PET-OMat-S+D3(BJ) (machine-learned potential) predicts that AlN (space group R3m) has an energy relative to wurtzite of 13.56 meV per atom.